Q: What does r2SCAN+rVV10 give for K3Bi3PuS8 (potassium bismuth plutonium sulfide) (R-3m)?
A: The sizes of spin moments (with spin-orbit coupling, Pu) is 3.82 μB.

Q: What does r2SCAN+rVV10 give for Tl2UOF5 (I4mm)?
A: The sizes of spin moments (with spin-orbit coupling, U) is 0.72 μB.

Q: What does r²SCAN give for Ag4HfF10 (silver hafnium fluoride) (I4/m)?
A: The sizes of spin moments (with spin-orbit coupling, Ag) is 0.33 μB and the net spin moment (with spin-orbit coupling) is 1.94 μB per formula unit.

Task: estimate the r2SCAN+U result for NaAgPuCl5 (sodium silver plutonium chloride) (C2/c).
Answer: sizes of spin moments (with spin-orbit coupling, Pu) 4.56 μB and net spin moment (with spin-orbit coupling) 4.86 μB per formula unit

Q: What does r²SCAN give for TiMnIr2 intermetallic (P4/mmm)?
A: The sizes of spin moments (with spin-orbit coupling, Mn) is 3.65 μB.

Q: What does r²SCAN give for Pd9Pt2Au intermetallic (P4/mmm)?
A: The sizes of spin moments (with spin-orbit coupling, Pd) is 0.21 μB, the sizes of spin moments (with spin-orbit coupling, Pt) is 0.21 μB and the net spin moment (with spin-orbit coupling) is 2.24 μB per formula unit.

Task: estimate the r2SCAN+U result for Ac2FeSnO6 (actinium iron tin oxide) (P2_1/c).
Answer: sizes of spin moments (with spin-orbit coupling, Fe) 3.43 μB

Task: estimate the r2SCAN+U result for sarrabusite (Pb5Cu(SeO3)4Cl4).
Answer: sizes of spin moments (with spin-orbit coupling, Cu) 0.72 μB

Q: What does r2SCAN+U+rVV10 give for PbMnBr6 (P-31m)?
A: The sizes of spin moments (with spin-orbit coupling, Mn) is 3.61 μB and the net spin moment (with spin-orbit coupling) is 3.04 μB per formula unit.

Task: estimate the r²SCAN result for HfZrPdZn intermetallic (P4mm).
Answer: sizes of spin moments (with spin-orbit coupling, Zr) 0.20 μB

Task: estimate the r2SCAN+rVV10 result for TlGa2UBr8 (P2/m).
Answer: sizes of spin moments (with spin-orbit coupling, U) 1.20 μB

Q: What does r²SCAN give for FeCo2Ir9 intermetallic (P4/mmm)?
A: The sizes of spin moments (with spin-orbit coupling, Fe) is 3.21 μB and the sizes of spin moments (with spin-orbit coupling, Co) is 2.07 μB.

Q: What does r2SCAN+rVV10 give for RbAlUS4 (rubidium aluminum uranium sulfide) (P-1)?
A: The sizes of spin moments (with spin-orbit coupling, U) is 1.81 μB and the net spin moment (with spin-orbit coupling) is 1.90 μB per formula unit.

Q: What does r2SCAN+rVV10 give for LiBaUTe3 (lithium barium uranium telluride) (Cmcm)?
A: The sizes of spin moments (with spin-orbit coupling, U) is 2.62 μB and the net spin moment (with spin-orbit coupling) is 2.89 μB per formula unit.

Q: What does r²SCAN give for NaCuTiTeSe2 (P21/m)?
A: The sizes of spin moments (with spin-orbit coupling, Ti) is 0.20 μB.

Task: estimate the r²SCAN result for K3YIr2O9 (potassium yttrium iridium oxide) (P6_3/mmc).
Answer: sizes of spin moments (with spin-orbit coupling, Ir) 0.89 μB